r2SCAN+D3(BJ) gives neutral V_Cl in Cl2INa (No. 166) (cell size N_atoms = 28) a total spin magnetic moment of the cell of 0.950 μB and a max. atomic spin moment ms of 0.137 μB.

r2SCAN meta-GGA gives the (110) surface plane of nickel aluminum sulfide NiAlS2 (No. 122) (7.3 Å thick film) an ionization potential (IP) of 5.66 eV.

BEEF-vdW gives a (110)-oriented film of MgYPt2 intermetallic (ca. 7 Å thick) (remark: doubtful) a N(E) within ~0.2 eV of EF of 0.334 states/eV per atom.

SevenNet-l3i5 (machine-learned potential) gives the calcium ruthenium oxide CaRuO3 (No. 167) (remark: without LO-TO splitting) a maximum zone-center phonon frequency (no LO-TO splitting) of 566 1/cm.

PET-OMAD-S (machine-learned potential) gives a neutral Zn-on-Al antisite in Y2ZnAl (Fm-3m) (32-atom cell, from the pure elements) a defect formation energy of 0.16 eV.

PBEsol+D3(BJ) predicts that Mg3Zn2Sn intermetallic (No. 123) has a N(E) within ~0.2 eV of EF of 0.379 states/eV per atom.

HSE06 hybrid DFT predicts that the (110) surface of CaMgYZn (F-43m) (5.2 Å film) has a N(E) within ~0.2 eV of EF of 0.506 states/eV per atom.

r2SCAN+rVV10 predicts that neutral O_i in yttrium scandium indium nitride Y3ScIn4N8 (No. 8) (32 atoms per supercell, pure elements as reference) has a defect formation energy of -0.07 eV.

DFT (PBEsol) gives the (11-20) surface plane of Pt3Ni intermetallic (No. 166) (6.8 Å thick film) (remark: doubtful) a N(E) within ~0.2 eV of EF of 1.757 states/eV per atom.

MS1 gives the (010) surface of Mg2ZnO3 (Ama2) (4.0 Å film) an ionization potential (IP) of 5.63 eV.

DFT-LDA gives a (001)-oriented film of Se (thickness of about 11 Å, with substitution of the outermost Se by Te) (remark: doubtful: the cells may differ in a second way, such as a distortion that only some of them made, so their differences needn't come from the stated change) a N(E) within ~0.2 eV of EF of 0.397 states/eV per atom.

r2SCAN meta-GGA predicts that Ga_As in zirconium platinum arsenide ZrPt5As (No. 123) (1 out of 4) has an a of 4.034 Å, a unit cell dimension c of 7.118 Å, a mean dopant-site bond length (CN = 8) of 2.557 Å and a volume change per atom of -0.579 %.